First-principles data

DD-PBE0 on HSE06 geometries predicts that Mn on Ga's site in InGaZnO4 (space group P2/m) (Ga and Zn ordered in rows, charge +1, spin 3/2, about Cs symmetry) has a total net spin on gallium atoms of 0.02 electrons, a total net spin on indium atoms of 0.01 electrons, a total net spin on manganese atoms of 2.92 electrons, a total net spin on oxygen atoms of 0.04 electrons and a total net spin on zinc atoms of 0.00 electrons.

DD-r2SCAN + one-dimensional multiphonon theory with HSE06 coupling gives zirconium-site chromium in monoclinic ZrO2 (net spin 1 μB at charge +1 and 2 μB at charge 0) (remark: the host also self-traps holes; such values missed their lab check badly, and real capture can be far faster) a direct NMP hole capture cross section, 300 K, charge state 0 of 1e-15 cm².

a collision-limit estimate on ωB97M-V//PBE0-D3(BJ) predicts that the gas-phase reaction AlH3(CO) → AlH3 + CO (remark: not checked against measurements) has an upper bound on log10(k∞/s⁻¹) at 200 °C of 11.8, an upper bound on log10(k∞/s⁻¹) at 300 °C of 12.5 and an upper bound on log10(k∞/s⁻¹) at 400 °C of 13.0.

RPBE//r2SCAN+rVV10 gives the reaction AgI* + PMe3(g) → AgI(PMe3)* at the added Ag atom (originally bonded to 3 Ag) on Ag(111) with a single adatom (1.80 nm² cell) (remark: not checked against measurements) an energy of reaction for ligand uptake of -0.73 eV.